Computed values

crystal; functional; remark; 300 K min. thermal conductivity (Cahill-Pohl) [W/m-K]; high-temperature amorphous limit of thermal conductivity (Cahill–Pohl) [W/m-K]; longitudinal acoustic (LA) sound velocity vLA [km/s]; vT [km/s]
amorphous yttrium silicon lutetium hafnium oxide (Si/(Y+Si+Lu+Hf) = 0.22, Lu/(Y+Si+Lu+Hf) = 0.21, Hf/(Y+Si+Lu+Hf) = 0.16); r2SCAN+rVV10; a learned potential made the glass; 0.89; 0.99; 4.93; 2.60
amorphous Al53La47 oxide; r2SCAN+rVV10; a learned potential made the glass; 0.90; 1.0; 5.23; 2.72
amorphous titanium hafnium lanthanum oxide (Hf/(Ti+Hf+La) = 0.3, La/(Ti+Hf+La) = 0.2); r2SCAN+rVV10; a learned potential made the glass; 0.97; 1.1; 5.29; 2.72
amorphous Si oxynitride with 83% N; r2SCAN+rVV10; a learned potential made the glass; 1.5; 2.3; 9.64; 5.58
amorphous boron germanium silicon oxide (Ge/(B+Ge+Si) = 0.36, Si/(B+Ge+Si) = 0.2); r2SCAN+rVV10; a learned potential made the glass; 0.76; 0.82; 3.99; 2.37
amorphous B67Si33 oxide; r2SCAN+rVV10; a learned potential made the glass; 0.79; 0.84; 4.05; 2.41
amorphous hafnium silicon aluminum oxide (Si/(Hf+Si+Al) = 0.26, Al/(Hf+Si+Al) = 0.19); r2SCAN+rVV10; a learned potential made the glass; 0.93; 1.0; 4.90; 2.60
amorphous tantalum hafnium silicon oxide (Hf/(Ta+Hf+Si) = 0.4, Si/(Ta+Hf+Si) = 0.12); r2SCAN+rVV10; a learned potential made the glass; 0.79; 0.86; 4.18; 2.29